Computed values

Fd-3m Si_(1−x)Mg_x with x = 1.56% (7.7×10²⁰ substitutional Mg atoms per cm³), periodic dopant array, charge state q = 0, cell fixed to the undoped r2SCAN lattice, local symmetry -43m
functional: r2SCAN
remark: not checked against measurements
interatomic distance from Mg averaged over its first nearest neighbors (1NN): 2.550 Å
deviation of the magnesium position from the ideal site: 0.00 Å
total magnetic moment per dopant: 1.5 μB
average nearest-neighbor distance of the replaced atom in the undoped crystal: 2.357 Å